Simulation summary

* adsorbate-free InP(001) in the 2×4 mixed-dimer structure, reaction Al(CH3)3(g) → Al(CH3)2* + CH3* (dissociative adsorption; Al(CH3)2 goes to the P atom and CH3 to the In atom) at the two atoms of one dimer (bare In and bare P), cell cross-section 2.77 nm² parallel to the surface: r²SCAN+rVV10 ZPE contribution to the surface reaction barrier Ea, referenced to the adsorbed reactant -0.01 eV, change in the transition-state energy on including ZPE, versus separated reactants 0.05 eV, zero-point vibrational energy (ZPVE) correction to the adsorption energy of the reactant before it reacts 0.06 eV, change in zero-point energy from the separated reactants to the product 0.05 eV